Calculated properties

| formula | space group | system | method | remark | result |
|---|---|---|---|---|---|
| reaction Al(C2H5)3* → Al(C2H5)2* + C2H5* on Al-terminated θ-CuAl2(001) precovered with 1.1 dmap per nm² | - | 1.83 nm² cell, dmap: 1-dimethylamino-2-propoxide | rev-vdW-DF2 | this method missed its lab check on clean surfaces' barriers; the saddle has no imaginary mode on a rigid slab; the saddle is mainly another motion than the bond's breaking | transition-state energy referenced to the vapor-phase reactant -1.07 eV |
| reaction tmeda* + O* → CH3N(CH3)CH2CHN(CH3)CH3* + OH* on Ni(111) | - | tmeda: tetramethylethylenediamine | rev-vdW-DF2 | not checked against measurements | energy change of the surface reaction, each species adsorbed on its own -0.02 eV |
| Cr–Ba pair (neutral atoms, isolated) | - | lowest electronic state found, relative to the separate atoms | scalar-relativistic CCSD(T) | not checked against measurements | E<sub>int</sub> at R = 2.8 Å -0.223 eV |
| dried a-SiO<sub>2</sub> with strained, exposed Si sites and 1.4 free OH/nm² | - | reaction Mo(CO)6 → Mo(CO)5* + CO, 1.45 nm² cell, gas at 10 Pa | transition-state theory on optB88-vdW//r2SCAN+rVV10 | r2SCAN+rVV10 missed its lab check on sticking probabilities; one patch of a glass that a learned potential made; the slab has a lower form | k<sub>B</sub> T² d ln k/dT for the reaction from the adsorbed state at 250 °C 1.23 eV; decadic logarithm of the rate coefficient in s⁻¹ for reaction out of the adsorbed state at 250 °C 1.5; log10(k_−1/s⁻¹) for the reverse step at 250 °C 8.6; log10 γ (γ = reaction probability per collision) at 250 °C -8.7 |
| an extra Tl atom in hydrogenated amorphous silicon nitride (SiN:H) with 20% H | - | mean over cells' lowest sites | r2SCAN meta-GGA | not checked against measurements; the glass is a bond-switching model; the guest binds to a flaw of the glass in some cells | (3+/1+) thermodynamic transition level above the valence band edge 0.40 eV; (1+/0) thermodynamic transition level above the valence band edge 2.87 eV |
| Al<sub>3</sub>Ni<sub>2</sub> | No. 164 | native Ni interstitial (Ni<sub>i</sub>) | r2SCAN + transition-state theory with r2SCAN vibrations | this method missed its lab check on diffusion in compounds; a lower path may exist | log₁₀ of the defect's own diffusivity parallel to c (cm²/s, not multiplied by defect concentration) at 300 °C -43.8 |
| AlPt | No. 198 | missing Pt atom (VPt) | PBEsol + dilute-defect thermodynamics | not checked against measurements | E<sub>f</sub>,eff (low T, stoichiometric composition) 1.56 eV |
| gas-phase reaction Zr(OMe)3(OEt) → ZrH(OMe)3 + MeCHO | - | - | transition-state theory on PBE0-D3(BJ)//ωB97M-V | not checked against measurements; the saddle lies below the separated products | log10 of the high-pressure-limit rate constant in s⁻¹ at 200 °C -10.2; log10 of the high-pressure-limit rate constant in s⁻¹ at 300 °C -6.0; log10 of the high-pressure-limit rate constant in s⁻¹ at 400 °C -3.1 |
| Ru(EtCp)2 adsorbed on 4H-SiC(0001), with one H on each top Si atom | - | coverage 1.02 per nm², intact | r2SCAN+rVV10 | - | shortest intermolecular-type (nonbonded) H···H distance, adsorbed species to surface 2.22 Å |
| adsorbed F atom on the bare (100) surface of TaC | - | coverage 0.78 per nm² | vdW-DF2 | - | shortest bond from adsorbate F to surface Ta 1.95 Å |
| V_O with 2 added H near the a-Al<sub>2</sub>O<sub>3</sub>/a-InGaZnO<sub>4</sub> interface | - | 2.0 Å into the amorphous Al2O3 from interface 2 | HSE06 hybrid DFT | one site in one model; a lower structure may be missing; the passivant doesn't stay bonded at the defect; includes a wider rearrangement of the stack; an unsure charge correction; its depth differs with its charge; not checked against measurements | energy change on passivation, atoms exchanged with H<sub>2</sub> molecules, Fermi level at midgap of amorphous InGaZnO<sub>4</sub> (negative if exothermic) -2.97 eV |
| clean (110) surface of tungsten | - | reaction Si2Cl6 → Si(SiCl3)Cl2* + Cl* at a full inhibitor layer of butanethiol (bound by BuSH → C4H9* + S* + ½ H2; 2.7 per nm²), less one molecule per cell,, 1.48 nm² cell | rev-vdW-DF2//r2SCAN+rVV10 | not checked against measurements | ΔE<sub>rxn</sub> (separated reactants → adsorbed products) -2.24 eV |
| amorphous InGaZnO4 | - | O atom (neighbours Ga at 1.79 Å (which has 4 O), Ga at 1.79 Å (4 O); 2.96 Å from the defect) at an O vacancy holding one H (charge +1; as H on metal; the missing O was bonded to 1 Ga and 2 Zn; nearest metals Zn at 1.9 Å, Zn at 2.1 Å, Ga at 2.1 Å, Zn at 2.8 Å and In at 3.3 Å) | HSE06 on r2SCAN geometries | such values missed their lab check; a learned potential made the glass; includes a lasting rearrangement of the glass; the sign means little, as η is near 1 | C_Q (e²qQ/h) of ¹⁷O -4.54 MHz; EFG asymmetry parameter η 0.98 |
| interstitial O at the asymmetric 53° grain boundary (12 -10 -2 3)/(-4 -6 10 13) in hcp Ru | - | site ranked 65 of 161 from the most stable by a learned potential, 0.77 solute atoms per nm² | PBEsol + Landauer transport | the same calculation in r2SCAN missed its lab check on pure metals' clean boundaries | segregation-induced change in GB specific resistance 0.070 fΩ m²; RA product 0.857 fΩ m²; mean grain-boundary reflection probability for electrons from the (12 -10 -2 3) grain 54.1 %; mean grain-boundary reflection probability for electrons from the (-4 -6 10 13) grain 60.9 %; area-normalized Landauer conductance 0.6707 ×10¹⁵ S/m² |
| Co–Sn pair (neutral atoms, isolated) | - | lowest electronic state found, relative to the separate atoms | scalar-relativistic LDA | not checked against measurements | E<sub>int</sub> at R = 1.3 Å 36.35 eV; E<sub>int</sub> at R = 1.4 Å 21.68 eV; E<sub>int</sub> at R = 1.5 Å 12.42 eV; E<sub>int</sub> at R = 1.6 Å 6.462 eV; E<sub>int</sub> at R = 1.8 Å -0.204 eV; E<sub>int</sub> at R = 2 Å -2.869 eV |
| O vacancy with added 2 H near the interface of amorphous Al2O3 on β-Ga2O3(-201) | - | 1.1 Å into the β-Ga2O3 from interface 1 | HSE06 hybrid DFT | one site in one model; the passivant doesn't stay bonded at the defect; this method missed its lab check | isotropic part of the 69Ga hyperfine tensor at the atom with the largest spin, charge state +3 2847.3 MHz |